Within PBEsol on HSE06 geometries, a vacancy–Ca defect pair (VN–CaAl) in wurtzite AlN [P6$_{3}$mc] (charge +1, spin 1/2, about Cs symmetry, nucleus: Al with 4 N at 1.87 to 1.93 Å, 2.97 Å from the atom with the most spin, mean of 2 alike) (remark: the isotropic part lacks core polarization) is found to have a ²⁷Al isotropic hyperfine coupling constant of 9.05 MHz and a ²⁷Al anisotropic hyperfine constant b (A∥ = a + 2b) of 0.52 MHz.
Within PBEsol on HSE06 geometries, a C–C defect pair (CO–CO) in sapphire (Al$_{2}$O$_{3}$) (charge +1, spin 1/2, about C1 symmetry, nucleus: Al with 3 O at 1.74 to 1.80 Å and 2 C at 2.02 to 2.06 Å, 2.02 Å from the atom with the most spin) (remark: the isotropic part lacks core polarization) is found to have a ²⁷Al isotropic hyperfine coupling constant of 15.1 MHz and a ²⁷Al anisotropic hyperfine constant b (A∥ = a + 2b) of 2.41 MHz.